Computed values

* AgYMg (P31m, No. 157): r2SCAN density of states N(E) averaged over approximately EF ± 0.4 eV 0.797 states/eV per atom
* TaZr4C5 (I4/mmm, No. 139): SevenNet-l3i5 (machine-learned potential) B0 238 GPa
* WC-type NbN (P-6m2, No. 187), (11-20) facet, slab thickness = 7.3 Å: PBEsol average nearest-neighbor distance 2.130 angstrom, slab thickness d between the centres of the outermost atoms 5.681 angstrom, shortest nearest-neighbor distance 2.042 angstrom
* In3PAs2 (P3m1, No. 156), neutral In vacancy (VIn) (next to 3 As and 1 P), 24 atoms per supercell, pure elements as reference: r2SCAN (remark: doubtful: it includes the strain energy of another functional's geometry) E_form 4.2 eV
* cubic perovskite TiBaO3: PBE0 computed VBM–CBM gap 3.9 eV [experimental value: band gap 3.41 eV (thermal gap from high-temperature equilibrium conductivity (above 600 C), conductivity minimum vs PO2)]
* Au6AsPS6 (R3, No. 146): PET-MAD-S 1.6 (machine-learned potential) Hill-averaged shear modulus GH 8.87 GPa, E_VRH 24.18 GPa, frequency of the highest optical mode at Γ in the computed cell 415.2 cm^-1, ΔE_mix vs. R3c Au3AsS3 and R3c Au3PS3 0.938 meV/atom, ν_VRH 0.362, isotropic aggregate VP 2.272 km s⁻¹
* SrCH2O3Cl (C2/m, No. 12): PBEsol (remark: doubtful) electron band mass 3.92 m₀
* GeSb2SeTe3 (R3m, No. 160), 2D sheet, layer count 1: PET-OMat-S (machine-learned potential) (remark: doubtful: it includes the strain energy of another functional's geometry) cleavage energy 0.1 J m-2
* SnSiO4 (Pmn21): PBEsol a-axis length 2.963 angstrom, b 9.105 angstrom, unit-cell edge length c 4.429 angstrom, crystal density 5.859 g/cm³, average nearest-neighbor distance 1.861 angstrom, mean nearest-neighbour (NN) distance of silicon for a coordination number of 6 1.840 angstrom
* θ-Al2O3 (C2/m, No. 12), neutral interstitial F (F_i), 30-site supercell: r2SCAN+D3(BJ)-ATM net spin magnetization integrated over the cell 1 μ_B, maximum site-projected spin moment 0.267 μ_B
* Sr2H3NO6 (P-62m, No. 189): PBE+D3 ΔHf -1.7 eV per atom
* MoWS3Se (Pm, No. 6): PBE+D3(BJ) computed minimum direct energy gap 1.437 eV